* Cd2Hg2S3Se [P3m1], +2% biaxial strain in the (10-10) plane: DFT (LDA) strain energy 4.371 meV atom⁻¹, average of the two in-plane principal stresses (tension taken as positive) 1.382 GPa